Simulation summary

[MS-B86bl] WTiSi2C4 (P3m1), P3m1 order with 30% unlike pairs (remark: doubtful: the average over energy may be far from the value at the Fermi level itself, and can even change the other way): density of states within about 0.4 eV of the Fermi level = 0.313 states/eV per atom
[DFT-PBEsol] O1 Ta6 (C2/m), at a pressure of 9 GPa: density of states within about 0.4 eV of the Fermi level = 0.651 states/eV per atom
[SOGGA] Cu2 Pb1 S2 Se1 (Cc), in the unit cell of Cu2GeSeS2: density of states within about 0.4 eV of the Fermi level = 0.398 states/eV per atom
[sX-LDA] Hf2 S8 Ta1 W1 (P3m1): density of states within about 0.4 eV of the Fermi level = 0.265 states/eV per atom